crystal & symmetry & system & method & ω$_{E}$ (stiffest axis, all other atoms clamped) [cm⁻¹] & single-atom vibrational frequency along the axis of intermediate stiffness with all other atoms frozen [cm⁻¹] & lowest principal Einstein frequency of the atom with the rest of the lattice held fixed [cm⁻¹] \\
\hline
HfO2 & Pca21 & Al on Hf's site next to N on O's site, charge +3, at a 3-fold site of O, C1 symmetry, atom: the defect's N, with 2 O and 1 Al as neighbours & DFT (r2SCAN) & 941 & 754 & 419 \\